{"formula": "amorphous Si2N2O with 1.7 NH2, 3.4 OH and 3.4 NH per nm²", "case": "surface N atom (bonded to 2 H and Si, and to C of the adsorbate; donating 2 H bonds to N; 0.7 Å below the adsorbate-free surface's top heavy atom) beside intact adsorbed butanal, coverage 0.85 per nm²", "xc": "r2SCAN+rVV10", "remark": "one small patch, and a learned potential made the glass; the surface is metastable, as it has a lower form", "d_N-H [Å]": 1.02, "d_N-Si [Å]": 2.09, "bond length between surface N and adsorbate C [Å]": 1.47, "shortest H···acceptor distance for H-bonds donated to N [Å]": 2.11}
{"formula": "hydroxylated monoclinic HfO2(-111), with 2.3 terminal OH, 2.3 bridging OH and 2.3 H2O per nm²", "case": "N atom (in C12H33HfN4; bonded to H, 2 C and Hf) of reacted Hf(NEtMe)4 (turned into C12H33HfN4 (with H from the slab, on Hf and O)), coverage 0.76 per nm²", "xc": "r2SCAN+rVV10", "remark": "other products may be lower", "d_N-H [Å]": 1.02, "length of the shortest nitrogen–carbon bond [Å]": 1.47, "d_max(N–C) [Å]": 1.49, "d_N-Hf [Å]": 2.46, "z − z(top heavy atom of the adsorbate-free surface) [Å]": 1.4}